First-principles data

- perovskite CaTiO3 with 1 La and 1 Li both substituting for Ca per 8 formula units, lowest-energy configuration found, zero stress, space group Pm, pseudocubic axes with a ≤ b ≤ c: DFT (LDA) (remark: not checked against measurements; the perovskite cell's tilts and polarity may come from its cation order) avg. ∠M–X–M (X = anion linking MX₆ octahedra) 153.0 deg, maximum lattice angle deviation from 90° 1.2 deg